* threefold-coordinated Si with back bonds to one Ge, one O and one Si near the interface of HfO2/SiO2 on Si-strained Si0.75Ge0.25(001), 0.6 Å into the Si0.75Ge0.25 from interface 1, the upper (001) face of Si0.75Ge0.25 against SiO2, total charge 0, reaction: Si• + H2S → Si-SH + H: LC-ωPBE (remark: one path at one site in one model; the released atom ends up bonded, not free; an end point may not be fully relaxed; not checked against measurements) initial-state energy, EIS, with the lone neutral dangling bond and H2S in the gas phase as the energy zero 0.95 eV